{"formula": "LaCuN", "sg": "P4/nmm", "xc": "r²SCAN", "resistivity times mean free path, ρλ (along c) [10⁻¹⁶ Ω m²]": 11.11}
{"formula": "CaAlF6", "sg": "Fm-3m", "case": "+1.5% axial strain along [111] at fixed cross-section", "xc": "vdW-DF-cx", "density of states within about 0.2 eV of the Fermi level [states/eV per atom]": 1.443, "energy relative to the unstrained cell [meV/atom]": 0.828, "uniaxial stress, positive in tension [GPa]": 0.921}
{"formula": "wurtzite AlP", "sg": "P63mc", "case": "at 6 GPa", "xc": "r²SCAN", "volume [Å³ per atom]": 19.3}
{"formula": "Cu2SnTe3", "sg": "Imm2", "xc": "PET-OMAD-S (machine-learned potential)", "remark": "without LO-TO splitting", "highest zone-center phonon frequency [cm⁻¹]": 183}
{"formula": "zinc-blende ZnS", "sg": "F-43m", "xc": "r²SCAN", "mean lattice thermal conductivity at 300 K [W/(m K)]": 35.38, "mean lattice thermal conductivity at 300 K with a single isotope of each element [W/(m K)]": 39.90, "lab value": "thermal conductivity = 27 W/(m K) (cubic, single crystal, undoped)"}
{"formula": "Sc2Mn3Fe", "sg": "R-3m", "xc": "GGA-PBEsol", "density of states within about 0.2 eV of the Fermi level [states/eV per atom]": 1.073, "spin polarisation near the Fermi level [%]": 34.73, "shear modulus (Hill average) [GPa]": 48.43, "Young's modulus (Hill average) [GPa]": 132.8, "elastic constant C11 [GPa]": 235.0, "elastic constant C12 [GPa]": 163.8}
{"formula": "Sr2ZrTiO6", "sg": "C2/m", "xc": "r2SCAN+D3(BJ)-ATM", "static dielectric constant": 67.8}
{"formula": "CuBSe2", "sg": "C2/m", "xc": "PET-OMat-S (machine-learned potential)", "volume [Å³ per atom]": 19.0}